Q: What does DFT (PBEsol) give for monoclinic CoPtAuAgSn4 [Cm, no. 8]?
A: The average nearest-neighbor distance at the 8-coordinate Pt site is 2.723 Å.